Computed values

The initial uptake of tris(acetylacetonato)ruthenium with no inhibitor on amorphous MoO3 with 4.1 OH per nm² (a model of molybdenum's native oxide) versus amorphous Si3N4 with 4.3 NH2 and 4.3 NH per nm² (precursor partial pressure 10 Pa) was studied in transition-state theory on r2SCAN+rVV10 (no better than guessing on published processes) (remark: this method missed its lab check on sticking probabilities; first steps on ideal surfaces, not a film's selectivity; one patch of a glass that a learned potential made; the slab has a lower form; this approach missed its lab check on selectivity; uptake on oxidised Mo is rough), where its log10(rate on oxidised Mo / rate on Si3N4) at 150 °C equals 14.2 and its log10(rate on oxidised Mo / rate on Si3N4) at 350 °C equals 8.2.